Computed values

Within DFT-HSE06, monoclinic AgP3Se6 (space group C2) is found to have a calculated Eg^dir of 1.82 eV.